Simulation summary

r²SCAN run on Sn at the Σ11 (332)[1-10] symmetric tilt grain boundary in bcc Mo, 1.07 solute atoms per nm² (remark: this method missed its lab check) finished: minimum segregation energy over all sites, relative to the most stable bulk Mo site (negative if bound) = -0.74 eV
r²SCAN run on O diffusion along the coincidence interface of Mo(110) with N-terminated wurtzite AlN(000-1), matched at 6:5 surface cells, rotated by 19.5°, AlN strained by 1.4% and -0.6% (remark: this method missed its lab check; an idealized interface) finished: segregation energy from the Mo lattice interior, most stable bulk site as reference (negative = stable segregation) = -2.49 eV
RPBE run on H diffusion along the coincidence interface of Mo(110) with Ta-terminated WC-type TaN(0001), matched at 15:14 surface cells, rotated by 0.4°, TaN strained by 1.4% and -0.7% (remark: the same calculation in r2SCAN missed its lab check; an idealized interface) finished: segregation energy from the Mo lattice interior, most stable bulk site as reference (negative = stable segregation) = -0.76 eV